Simulation summary

crystal  symmetry  functional  result
C16H21NOTi  P-1  r2SCAN+rVV10  valence-band separation E_v1 − E_v2 0.02 eV
Hf3ZnIn2  P4/mmm  r2SCAN meta-GGA  reflectivity (450 nm) 46 %; reflectivity (550 nm) 46 %; reflectivity (633 nm) 48 %; reflectivity (650 nm) 48 %
SrCa2Au2  P4/mbm  r2SCAN meta-GGA  reflectivity (450 nm) 55 %; reflectivity (550 nm) 66 %; reflectivity (633 nm) 71 %; reflectivity (650 nm) 71 %
Ca2Zn2Si3  Cmcm  r2SCAN meta-GGA  electric field gradient V_zz at Zn -2.22 ×10²¹ V/m²; Zn quadrupolar asymmetry parameter η_Q 0.90; Zn quadrupolar coupling constant C_Q (absolute value) 6.54 MHz; maximum zinc nuclear quadrupole resonance (NQR) frequency 1.76 MHz
LiCo2P3O10  P21/m  r2SCAN+U  elastic tensor component C44 35.5 GPa; elastic tensor component C55 60.0 GPa; elastic tensor component C66 64.2 GPa; elastic tensor component C15 -1.6 GPa; elastic tensor component C25 14.7 GPa; elastic tensor component C35 -4.6 GPa
LiVPO4  Cmcm  HSE06 hybrid DFT  calculated E_gap 4.48 eV
BaCu2F8  C2  r2SCAN meta-GGA  Bader partial charge averaged over Ba sites 1.79 e; Bader partial charge averaged over Cu sites 1.61 e; Bader partial charge averaged over F sites -0.63 e
TlCrO4F  C2/m  r2SCAN meta-GGA  density of states effective mass for electrons 3.2 m_0; N_C (300 K) 1.4e+20 per cm³; spacing of the two lowest CBs 0.89 eV; m_h* 5.4 m_0; DOS effective mass m*_DOS (holes) 8.0 m_0; N_V (300 K) 5.7e+20 per cm³